{"formula": "TaZnAl2", "sg": "P4/mmm", "xc": "r²SCAN", "density [g/cm³]": 7.97, "cohesive energy [eV/atom]": 4.19, "states at Fermi level [per eV per atom]": 0.493}
{"formula": "hexagonal La3ZnInS7", "sg": "P63", "xc": "r2SCAN+rVV10", "volume [Å³/atom]": 23.8}
{"formula": "monoclinic ScWN3", "sg": "C2/c", "xc": "r²SCAN", "energy of formation [eV/atom]": -1.14}
{"formula": "rhombohedral Pb2(BF4)F3", "sg": "R-3m", "xc": "r2SCAN+rVV10", "bulk modulus [GPa]": 26}
{"formula": "K2TaNbO6", "sg": "Pm", "case": "no spin", "xc": "HSE06", "energy of formation [eV/atom]": -2.67}
{"formula": "tetragonal Y2(AsO4)(PO4)", "sg": "I-4m2", "xc": "r²SCAN", "theoretical band gap [eV]": 5.28}
{"formula": "orthorhombic Ti3CBi", "sg": "Cmcm", "xc": "r2SCAN+rVV10", "density [g/cm³]": 7.57, "energy above competing phases [meV/atom]": -24, "cohesive energy [eV/atom]": 5.60, "states at Fermi level [per eV per atom]": 0.58}
{"formula": "rhombohedral Bi2O3(0001) slab", "sg": "R3", "xc": "r²SCAN", "surface energy [J/m2]": 0.50}
{"formula": "trigonal Sc2HfN3", "sg": "P-3m1", "xc": "r²SCAN", "density [g/cm³]": 7.51, "energy above competing phases [meV/atom]": 34, "cohesive energy [eV/atom]": 6.93, "states at Fermi level [per eV per atom]": 0.16}
{"formula": "orthorhombic MnCo2Si3(100) slab", "sg": "Cmmm", "xc": "r²SCAN", "surface energy [J/m2]": 1.29}
{"formula": "hexagonal ErZnGa", "sg": "P63mc", "xc": "r²SCAN", "remark": "4f moments left out", "net moment [μB/atom]": 0.00}
{"formula": "orthorhombic Nb3I6F", "sg": "Cmce", "xc": "HSE06", "theoretical least direct gap [eV]": 0.95, "theoretical band gap with spin-orbit coupling [eV]": 0.97}